DFT results

DFT-PBE gives monoclinic ordered Ba0.5Sr0.5Ga4 [C2/m, #12] a shortest distance from Ba to its first shell of neighbours of 3.499 Å and a longest distance from Ba to its first shell of neighbours of 3.572 Å.
DFT-PBE predicts that hexagonal Zr4MgAlC2 [P-6m2, #187] has a density of 5.000 g/cm³, a mean distance to the nearest neighbour of 2.517 Å, a lattice constant a of 3.324 Å, a lattice constant c of 15.28 Å and a mean distance from the Mg site to its 12 nearest neighbours of 3.334 Å.